First-principles data

In-Ga-Zn oxide (amorphous, 2:1:3 metal atomic ratio), O atom (bonded to 3 In and 1 Ga; to 2 In and 1 Ga without the defect; 3.64 Å from the defect) at an O vacancy holding one H (charge -1; as H on metal; the missing O was bonded to 1 In, 2 Ga and 1 Zn; nearest metals Ga at 1.3 Å, In at 1.7 Å, Zn at 2.7 Å, Ga at 3.1 Å and Zn at 3.3 Å); r2SCAN (remark: not checked against measurements; a learned potential made the glass; metals trap two of the electrons, and in HSE06 such forms are almost never as stable as charge +1; without the cell's charged background, about 0.2 eV higher per unit of positive charge; with the core hole its sign may differ); initial-state O 1s core-level shift (CLS) from the mean O binding energy in the defect-free film -0.68 eV; O 1s BE shift (initial state only, same atom, defective minus pristine) -0.06 eV
InGaZnO4 in the amorphous state, O atom (bonded to 1 In, 1 Ga and 2 Zn; 3.72 Å from the defect) at an O vacancy holding one H (charge -1; as H on metal; the missing O was bonded to 1 In, 1 Ga and 2 Zn; nearest metals Zn at 1.9 Å, Zn at 2.1 Å, In at 2.7 Å, Ga at 2.7 Å and Zn at 3.1 Å); r2SCAN (remark: not checked against measurements; a learned potential made the glass; metals trap two of the electrons, and in HSE06 such forms are almost never as stable as charge +1; without the cell's charged background, about 0.2 eV higher per unit of positive charge; with the core hole its sign may differ); initial-state O 1s core-level shift (CLS) from the mean O binding energy in the defect-free film 0.16 eV; O 1s BE shift (initial state only, same atom, defective minus pristine) 0.15 eV
gallium zinc oxide (amorphous, 5 Ga per 1 Zn), O atom (bonded to 3 Ga; 3.16 Å from the defect) at an O vacancy (charge 0; the missing O was bonded to 2 Ga and 2 Zn; nearest metals Ga at 1.5 Å, Ga at 1.7 Å, Zn at 2.5 Å, Zn at 2.6 Å and Ga at 3.3 Å); r2SCAN (remark: not checked against measurements; a learned potential made the glass; with the core hole its sign may differ); initial-state O 1s core-level shift (CLS) from the mean O binding energy in the defect-free film 0.60 eV; O 1s BE shift (initial state only, same atom, defective minus pristine) -0.22 eV
In-Ga-Zn oxide (amorphous, 1:3:6 metal atomic ratio), O atom (bonded to 1 Ga and 3 Zn; 3.06 Å from the defect) at interstitial H (charge -1; as a hydroxyl; nearest metals Zn at 2.5 Å, Ga at 2.5 Å, In at 2.6 Å, Zn at 2.6 Å and Zn at 2.9 Å); r2SCAN (remark: not checked against measurements; a learned potential made the glass; metals trap two of the electrons, and in HSE06 such forms are almost never as stable as charge +1; includes a lasting rearrangement of the glass; without the cell's charged background, about 0.2 eV higher per unit of positive charge; with the core hole its sign may differ); initial-state O 1s core-level shift (CLS) from the mean O binding energy in the defect-free film 0.09 eV; O 1s BE shift (initial state only, same atom, defective minus pristine) 0.00 eV
In-Ga-Zn oxide (amorphous, 4:2:3 metal atomic ratio), O atom (bonded to 2 In and 2 Zn; 2.57 Å from the defect) at an O vacancy holding one H (charge +1; as H on metal; the missing O was bonded to 2 In and 2 Zn; nearest metals Zn at 1.8 Å, Zn at 1.9 Å, In at 2.0 Å, In at 2.6 Å and In at 3.7 Å); r2SCAN (remark: not checked against measurements; a learned potential made the glass; without the cell's charged background, about 0.2 eV higher per unit of positive charge; with the core hole its sign may differ); initial-state O 1s core-level shift (CLS) from the mean O binding energy in the defect-free film -0.16 eV; O 1s BE shift (initial state only, same atom, defective minus pristine) 0.41 eV
gallium zinc oxide (amorphous, 1 Ga per 1 Zn), O atom (bonded to 1 Ga and 3 Zn; to 1 Ga and 2 Zn without the defect; 3.38 Å from the defect) at an O vacancy (charge 0; the missing O was bonded to 1 Ga and 3 Zn; nearest metals Ga at 1.6 Å, Zn at 1.8 Å, Zn at 2.5 Å, Zn at 2.7 Å and Ga at 3.6 Å); r2SCAN (remark: not checked against measurements; a learned potential made the glass; with the core hole its sign may differ); initial-state O 1s core-level shift (CLS) from the mean O binding energy in the defect-free film 0.38 eV; O 1s BE shift (initial state only, same atom, defective minus pristine) 0.28 eV
In-Ga-Zn oxide (amorphous, 1:2:1 metal atomic ratio), O atom (bonded to 2 In and 2 Ga; 3.93 Å from the defect) at an O vacancy (charge 0; the missing O was bonded to 1 In, 2 Ga and 1 Zn; nearest metals Ga at 1.6 Å, In at 1.7 Å, Ga at 2.5 Å, Zn at 2.6 Å and In at 3.8 Å); r2SCAN (remark: not checked against measurements; a learned potential made the glass; with the core hole its sign may differ); initial-state O 1s core-level shift (CLS) from the mean O binding energy in the defect-free film -0.09 eV; O 1s BE shift (initial state only, same atom, defective minus pristine) -0.04 eV
indium gallium oxide (amorphous, 1 In per 1 Ga), O atom (bonded to 1 In and 2 Ga; 2.55 Å from the defect) at interstitial H (charge -1; as H on metal; nearest metals In at 1.9 Å, In at 2.0 Å, Ga at 2.6 Å, In at 2.9 Å and Ga at 3.4 Å); r2SCAN (remark: not checked against measurements; a learned potential made the glass; usually not the lowest form at this charge; includes a lasting rearrangement of the glass; without the cell's charged background, about 0.2 eV higher per unit of positive charge; with the core hole its sign may differ); initial-state O 1s core-level shift (CLS) from the mean O binding energy in the defect-free film 0.47 eV; O 1s BE shift (initial state only, same atom, defective minus pristine) -0.04 eV
indium zinc oxide (amorphous, 2 In per 1 Zn), O atom (bonded to 3 In and 1 Zn; 3.71 Å from the defect) at interstitial H (charge +1; as a hydroxyl; nearest metals In at 2.6 Å, Zn at 2.6 Å, In at 2.7 Å, In at 3.1 Å and In at 3.2 Å); r2SCAN (remark: not checked against measurements; a learned potential made the glass; includes a lasting rearrangement of the glass; without the cell's charged background, about 0.2 eV higher per unit of positive charge; with the core hole its sign may differ); initial-state O 1s core-level shift (CLS) from the mean O binding energy in the defect-free film -0.05 eV; O 1s BE shift (initial state only, same atom, defective minus pristine) 0.17 eV
In-Ga-Zn oxide (amorphous, 3:1:1 metal atomic ratio), O atom (bonded to 3 In and 1 Zn; 2.66 Å from the defect) at interstitial H (charge -1; as a hydroxyl; nearest metals In at 2.4 Å, In at 2.5 Å, In at 2.9 Å, Ga at 2.9 Å and Ga at 3.3 Å); r2SCAN (remark: not checked against measurements; a learned potential made the glass; metals trap two of the electrons, and in HSE06 such forms are almost never as stable as charge +1; without the cell's charged background, about 0.2 eV higher per unit of positive charge; with the core hole its sign may differ); initial-state O 1s core-level shift (CLS) from the mean O binding energy in the defect-free film -0.45 eV; O 1s BE shift (initial state only, same atom, defective minus pristine) -0.03 eV
indium zinc oxide (amorphous, 1 In per 5 Zn), O atom (bonded to 2 In and 2 Zn; 2.83 Å from the defect) at an O vacancy holding two H (charge +2; as one H on metal and a hydroxyl; the missing O was bonded to 3 In; nearest metals In at 2.1 Å, In at 2.2 Å, In at 2.9 Å, Zn at 3.5 Å and In at 3.6 Å); r2SCAN (remark: not checked against measurements; a learned potential made the glass; without the cell's charged background, about 0.2 eV higher per unit of positive charge; with the core hole its sign may differ); initial-state O 1s core-level shift (CLS) from the mean O binding energy in the defect-free film 0.33 eV; O 1s BE shift (initial state only, same atom, defective minus pristine) 0.24 eV
indium gallium oxide (amorphous, 3 In per 1 Ga), O atom (bonded to 3 In and 1 Ga; 3.98 Å from the defect) at interstitial H (charge -1; as a hydroxyl; nearest metals In at 2.6 Å, Ga at 2.6 Å, In at 2.8 Å, In at 2.8 Å and In at 3.1 Å); r2SCAN (remark: not checked against measurements; a learned potential made the glass; it may ionize in a larger cell; metals trap two of the electrons, and in HSE06 such forms are almost never as stable as charge +1; includes a lasting rearrangement of the glass; without the cell's charged background, about 0.2 eV higher per unit of positive charge; with the core hole its sign may differ); initial-state O 1s core-level shift (CLS) from the mean O binding energy in the defect-free film 0.25 eV; O 1s BE shift (initial state only, same atom, defective minus pristine) 0.05 eV
In-Ga-Zn oxide (amorphous, 2:1:1 metal atomic ratio), O atom (bonded to 1 In, 1 Ga and 1 Zn; 2.95 Å from the defect) at interstitial H (charge -1; as a hydroxyl; nearest metals Zn at 2.5 Å, Zn at 2.6 Å, Ga at 2.7 Å, In at 2.8 Å and Ga at 3.0 Å); r2SCAN (remark: not checked against measurements; a learned potential made the glass; the structure isn't a minimum in HSE06; metals trap two of the electrons, and in HSE06 such forms are almost never as stable as charge +1; includes a lasting rearrangement of the glass; without the cell's charged background, about 0.2 eV higher per unit of positive charge; with the core hole its sign may differ); initial-state O 1s core-level shift (CLS) from the mean O binding energy in the defect-free film -0.33 eV; O 1s BE shift (initial state only, same atom, defective minus pristine) -0.20 eV
amorphous In-Ga oxide (In:Ga = 1:5), O atom (bonded to 1 In and 2 Ga; 2.65 Å from the defect) at an O vacancy holding one H (charge -1; as H on metal; the missing O was bonded to 1 In and 3 Ga; nearest metals Ga at 1.5 Å, Ga at 2.1 Å, Ga at 2.1 Å, In at 2.3 Å and In at 3.5 Å); r2SCAN (remark: not checked against measurements; a learned potential made the glass; metals trap two of the electrons, and in HSE06 such forms are almost never as stable as charge +1; without the cell's charged background, about 0.2 eV higher per unit of positive charge; with the core hole its sign may differ); initial-state O 1s core-level shift (CLS) from the mean O binding energy in the defect-free film -0.09 eV; O 1s BE shift (initial state only, same atom, defective minus pristine) -0.07 eV
In-Ga-Zn oxide (amorphous, 10:1:1 metal atomic ratio), O vacancy holding one H (charge -1; with two electrons trapped on metals); r2SCAN (remark: not checked against measurements; a learned potential made the glass; without the cell's charged background, about 0.2 eV higher per unit of positive charge; with the core hole its sign may differ; most sites may ionize in a larger cell; some sites include a lasting rearrangement of the glass; most sites are probably less stable than at charge +1); initial-state O 1s core-electron binding energy shift (ΔCEBE) from the same atoms in the defect-free host, averaged over O within 4 Å of the defect, mean of 9 sites sampled 0.01 eV; initial-state O 1s BE shift (avg. over O within 4 Å of the defect vs. same atoms without it, min. of 9 sites) -0.11 eV; initial-state O 1s binding energy shift (averaged over O atoms within 4 Å of the defect, relative to the same atoms in the defect-free structure, maximum of 9 sites) 0.21 eV
In-Ga-Zn oxide (amorphous, 4:1:1 metal atomic ratio), O atom (bonded to 2 In, 1 Ga and 1 Zn; 3.34 Å from the defect) at interstitial H (charge -1; as a hydroxyl; nearest metals Zn at 2.3 Å, In at 2.5 Å, In at 2.6 Å, In at 2.6 Å and In at 2.8 Å); r2SCAN (remark: not checked against measurements; a learned potential made the glass; it may ionize in a larger cell; metals trap two of the electrons, and in HSE06 such forms are almost never as stable as charge +1; without the cell's charged background, about 0.2 eV higher per unit of positive charge; with the core hole its sign may differ); initial-state O 1s core-level shift (CLS) from the mean O binding energy in the defect-free film 0.09 eV; O 1s BE shift (initial state only, same atom, defective minus pristine) 0.02 eV